[PET-OMat-S (machine-learned potential)] monoclinic PbGe3STe2Se (space group Cm): ΔHf = -0.20 eV atom⁻¹
[optPBE-vdW] BaPdSe2 (space group Cmcm): ΔHf = -1.21 eV atom⁻¹
[DFT (PBEsol)] triclinic InGa3Al4Sb7As (space group P1): ΔHf = -0.12 eV atom⁻¹
[OFR2] Sc5Ru4Au (space group P4/mmm) (remark: doubtful: it includes the strain energy of another functional's geometry): ΔHf = -0.63 eV atom⁻¹